Calculations on a freestanding sheet of ordered Sb₂Se₀.₅Te₂.₅ (space group P2/m, No. 10) (1L) with HSE06+D3(BJ) yield a valence band maximum below the vacuum level of 5.16 eV.
Calculations on the (100) surface plane of ordered CdS₀.₄Se₀.₆ (space group I4̄m2, No. 119) (slab thickness = 8.5 Å) with HSEsol yield a valence band maximum below the vacuum level of 6.37 eV.
With vdW-DF, we obtain for the (110) surface plane of antifluorite Li₂S (space group Fm3̄m, No. 225) (slab thickness = 8.0 Å) a valence band maximum below the vacuum level of 5.42 eV.
With rev-vdW-DF2, we obtain for the (11-20) surface of LiSnBr3 (space group R3c) (7.2 Å film) a valence band maximum below the vacuum level of 6.43 eV.
Calculations on the (112̄0) surface plane of MgPbSnSe₃ (space group P3m1, No. 156) (slab thickness = 4.1 Å) with HSEsol yield a valence band maximum below the vacuum level of 5.54 eV.
Calculations on the (101) surface plane of BaPbCl₄ (space group P4/mmm, No. 123) (slab thickness = 4.1 Å) with HSE06 hybrid DFT yield a valence band maximum below the vacuum level of 7.63 eV.
Calculations on the (100) surface plane of Si₄CGe₃ (space group I4̄2m, No. 121) (slab thickness = 13.1 Å) with SG4 yield a valence band maximum below the vacuum level of 4.70 eV.
Calculations on the (112̄0) surface plane of YPdAs (space group P6₃mc, No. 186) (slab thickness = 8.6 Å) with r2SCAN meta-GGA yield a valence band maximum below the vacuum level of 4.00 eV.